Simulation summary

* Fe5Co in P4/mmm, Ni substituting for Co, 1 in 4: GGA-PBEsol substitution energy 0.33 eV
* Pd2In3 in P-3m1, Ir substituting for Pd, 1 in 12: HSE (remark: doubtful: it includes the strain energy of another functional's geometry) substitution energy 0.79 eV
* fluorite-type platinum dialuminide, zinc-for-aluminum substitution, sublattice concentration 1/16: r²SCAN substitution energy 0.88 eV
* W2TiMoSe8 in Cm, No. 8, zirconium-for-tungsten substitution (site 2 of 2), sublattice concentration 1/4: PET-MAD-S 1.6 (machine-learned potential) (remark: doubtful: it includes the strain energy of another functional's geometry) substitution energy -1.91 eV